DFT results

m-ZrO2, Ti_{Zr}-Y_{Zr}, charge 0, spin 1/2, about C1 symmetry, nucleus: Zr with 7 O at 2.01 to 2.35 Å, 2.19 Å from the atom with the most spin
functional: DD-PBE0 on HSE06 geometries
remark: a lower, rearranged state exists; the isotropic part lacks core polarization
b(⁹¹Zr) (axial hf coupling, A∥ = a + 2b): -0.70 MHz